Computed values

| Formula | Space group | Theory | Result |
|---|---|---|---|
| Sc3Ag | Imma | r2SCAN | bulk resistivity times mean free path along the axis where the product is largest 79.9 ×10⁻¹⁶ Ω m² |
| ZnAgLaSr | P4mm | r2SCAN | real relative permittivity (n² − k²) at 633 nm -8.1; imaginary part of the dielectric constant at a wavelength of 633 nm 12 |